Calculated properties

We ran r2SCAN meta-GGA on an O atom (bonded to 2 In, 1 Ga and 1 Zn at 1.90 to 2.25 Å) in amorphous InGaZnO₄ (a-InGaZnO₄) (defect-free, quenched sample 2) (remark: such values missed their lab check; a learned potential made the glass) and found that its ¹⁷O quadrupolar coupling constant C_Q is -3.85 MHz and its EFG asymmetry parameter η is 0.43.
We ran r2SCAN+rVV10 on the reaction O-H* + Ru(cymene)(chd) → O-Ru(chd)(cymene·H)* (Ru(cymene)(chd) = (1,3-cyclohexadiene)(p-cymene)ruthenium) at a full inhibitor layer of (dimethylamino)trimethylsilane (bound by SiMe3(NMe2) + H* → SiC3H9* + C2H7N; 0.7 per nm²) on methylated amorphous SiO₂ with 2.8 Si-CH₃/nm² and 1.4 OH/nm² (model of SiOCH) (1.45 nm² cell) (remark: an unconfirmed saddle; one patch of a glass that a learned potential made; the slab may have a lower form) and found that its Bader net atomic charge of the reacting O at the saddle point is -1.44 e, its Bader net atomic charge of the reacting H at the saddle point is 0.40 e, its Bader net atomic charge of the reacting Ru at the saddle point is 0.79 e and its Bader net atomic charge of the reacting C at the saddle point is -0.15 e.